Calculated properties

W(001)/o-Hf0.5Zr0.5O2/W(001) heterostructure with excess O at an areal density of 6.0 nm⁻², mean line of the regular O atoms 3 to 5.5 Å from the metal in the orthorhombic Hf0.5Zr0.5O2 in a stack / PBEsol ΔSCF on r2SCAN geometries (remark: one small model of the interface; the stack has a lower, rebuilt form; the oxide's binding energies are probably too high) / BE(O 1s) from the Fermi level after calibration against a single measured line: 530.83 eV
SiO2(101) (α-cristobalite, single SiOH: 4.9 nm⁻²), O atom (in CH2O; bonded to C, and to Si of the surface) of reacted HCHO (turned into CH3O2 (with OH from the slab, on Si)), surface coverage 0.61 nm⁻² / PBEsol ΔSCF on r2SCAN+rVV10 geometries (remark: its lab check passed, but had no case like this; other products may be lower) / binding energy Eb of the oxygen 1s level with respect to the vacuum level of the surface without adsorbates (calibrated to one measured line): 538.13 eV / O 1s BE shift from the substrate signal: 0.19 eV
clean W(110), O atom (bonded to H and C, and to W of the surface) of intact adsorbed EtCOOH, surface coverage 0.88 nm⁻² / PBEsol ΔSCF on r2SCAN+rVV10 geometries (remark: its lab check passed, but had no case like this) / O 1s core-electron binding energy (CEBE) from EF on a scale anchored to one measured line: 533.38 eV
(001)-oriented monoclinic ZrO2 on amorphous SiO2, mean line of the regular O atoms inside the monoclinic ZrO2 in a stack / HSE06 ΔSCF (remark: one small model of the interface) / core-level O 1s binding energy (from the valence band maximum of monoclinic ZrO2, calibrated to one measured line): 527.24 eV
bare monoclinic-phase HfO2 (001) substrate, O atom (bonded to Mo) of intact adsorbed MoO2Cl2, surface coverage 0.95 nm⁻² / PBEsol ΔSCF on r2SCAN+rVV10 geometries (remark: its lab check passed, but had no case like this; the surface is metastable, as it has a lower form; partly dissociated, with a bond stretched by over 18%; at best metastable, as a reacted form is lower; a bond of the surface opens) / binding energy Eb of the oxygen 1s level with respect to the vacuum level of the surface without adsorbates (calibrated to one measured line): 536.43 eV / O 1s BE shift from the substrate signal: 0.25 eV
Si(100)-(2×1):Cl with Cl–Si–Si–Cl dimers, O atom (in C4H8O; bonded to C, and to Si of the surface) of reacted butanal (inserted into a surface Si-Si bond), surface coverage 0.85 nm⁻² / PBEsol ΔSCF on r2SCAN+rVV10 geometries (remark: other products may be lower) / binding energy Eb of the oxygen 1s level with respect to the vacuum level of the surface without adsorbates (calibrated to one measured line): 537.19 eV
hydroxylated (0001) slab of wurtzite ZnO (bridging OH: 5.6 nm⁻²), O atom (bonded to H and C, and to Zn of the surface; accepting an H bond from O, donating an H bond to O) of intact adsorbed EtOH, surface coverage 0.92 nm⁻² / r2SCAN ΔSCF on r2SCAN+rVV10 geometries (remark: the slab has an unscreened polarization field; the slab's own field lowers the top's lines by roughly 0.2 eV against the substrate's; at best metastable, as a reacted form is lower; a bond of the surface opens) / binding energy Eb of the oxygen 1s level with respect to the vacuum level of the surface without adsorbates (calibrated to one measured line): 535.54 eV / O 1s BE shift from the substrate signal: 2.27 eV / initial-state contribution to the substrate-referenced oxygen 1s binding-energy shift: 1.01 eV
Ru(0001) slab with an ordered (2×2) overlayer of O adatoms in threefold hcp positions (¼ monolayer), O atom (bonded to C, and to Ru of the surface) of intact adsorbed HCOOH, surface coverage 0.99 nm⁻² / RPBE ΔSCF on r2SCAN+rVV10 geometries / O 1s core-electron binding energy (CEBE) from EF on a scale anchored to one measured line: 532.12 eV